formula & symmetry & system & functional & remark & magnetic moment per atom [μB per atom] \\
\hline
Fe4Co2PdNi & P4mm & at 2 GPa & GGA-PBEsol & - & 1.91 \\
CuSn3Zn2O6 (copper tin zinc oxide) & #35 & - & vdW-DF-cx & - & 0.00 \\
MgMnRh2 intermetallic & #225 & - & GGA-PBEsol & not the ground state & 0.88 \\
Fe2GaC (iron gallium carbide) & #194 & - & DFT-LDA & not the ground state & 0.41 \\
Al4Co5 & I4/mmm & - & HSE12s & - & 0.94 \\
Ba2EuSb2 (barium europium antimonide) & #164 & - & ωB97X & - & 1.40 \\
HfMnAuRh intermetallic & #216 & in the unit cell of HfMnIrRh & WC & - & 1.06 \\
MoMnGe (molybdenum manganese germanide) & #189 & - & mBEEF & - & 1.09 \\
CoPd4Ni2Cu & P4mm & +2% biaxial strain in the (001) plane & r²SCAN & doubtful: the k-mesh, or the interpolation on it, may be too coarse & 0.62 \\
NiAg2 & C2/m & at 16 GPa & HSE & doubtful: the cell isn't fully relaxed & 0.30 \\
CrC2 (chromium carbide) & #191 & - & DFT-LDA & not the ground state; doubtful: it relaxed to a cell whose proportions differ from the given one's by over 8% & 0.00 \\
Al2PtNiCo3Ti3 & #8 & -1.2% uniaxial strain parallel to [010] & GGA-PBEsol & - & 0.09 \\